NbZr3O8 in R-3m
functional: DFT (LDA)
computed band-gap energy: 0.0 eV

rhombohedral Ga2PAs in R3m, R3m-ordered, unlike-pair fraction 25%
functional: GFN1-xTB (tight binding)
volume: 23 A^3/atom